Crystal	Symmetry	Case	Functional	Remark	Result
cesium chromium trichloride	C2/m, no. 12	-	DFT (PBEsol)	not the ground state	avg. distance from Cr to its 4 NNs 2.415 Å
GaBN₂	P3m1, no. 156	Vac_N⁰ center (next to 3 B and 1 Ga), 36-atom cell, μ_i = μ_i(pure element)	TPSS	doubtful: it includes the strain energy of another functional's geometry	formation energy 3.64 eV
GaInSc₂O₆	R3, no. 146	Vac_O⁰ center (site 1 of 2), 40-atom supercell	DFT (PBE)	-	mean radial displacement of the defect's first coordination shell (positive outward) -0.056 Å; maximum displacement of a host atom from its unrelaxed position 0.589 Å
VTi₂HfO₈	P2/m, no. 10	Va_O⁰ center (next to 2 Ti and 1 V), 24-atom supercell	DFT (r2SCAN)	-	net spin magnetization integrated over the cell 4 μB; largest local magnetic moment (spin contribution) 1.762 μB